First-principles data

* Ni4CdP3 in Imm2: r2SCAN meta-GGA spectral extent of optical hyperbolicity 0.00 eV, average imaginary part of the interband relative permittivity (800–2500 nm) 39
* YNi5B2 in Immm: r2SCAN meta-GGA small-sphere absorption in water over the 400–700 nm range 16 μm²/μm³, small-sphere absorption in water over the 700–1350 nm range 3.8 μm²/μm³
* FePCl8 in Pbcm: HSE06 hybrid DFT largest absolute integrated magnetization in any Fe atomic sphere 3.93 μ_B, largest absolute integrated magnetization in any Cl atomic sphere 0.16 μ_B
* Pt5Cu2Au in Pbam: r2SCAN meta-GGA average Bader charge of Pt -0.18 e, average Bader charge of Cu 0.50 e, average Bader charge of Au -0.11 e